{"compound": "uncoated rutile-phase SnO2(110)", "system": "ordered monolayer of the phosphonic acid C11H25O4P (R-PO(OH)2 → RPO3H* + H*, R = 11-hydroxyundecyl, H* on a surface anion)", "method": "BEEF-vdW on rev-vdW-DF2 geometries", "remark": "this kind of calculation missed its lab check; sensitive to the slab's thickness; at one density or more, not every molecule is bonded to the surface; at one density or more, a proton has passed between the heads, so the equation gives their average form; at one density or more, protons moved, so the layer isn't quite the equation's product", "SAM packing density with the lowest energy per adsorbate (2.33 vs 3.11 vs 4.66) [molecules/nm²]": 2.33}
{"compound": "bare GaN(10-10)", "system": "ordered monolayer of the carboxylic acid C7H5F9O2 (R-COOH → RCOO* + H*, R = 1H,1H,2H,2H-perfluorohexyl, H* on a surface anion)", "method": "rev-vdW-DF2", "remark": "this kind of calculation missed its lab check", "SAM packing density with the lowest energy per adsorbate (2.03 vs 2.43 vs 3.04) [molecules/nm²]": 2.03}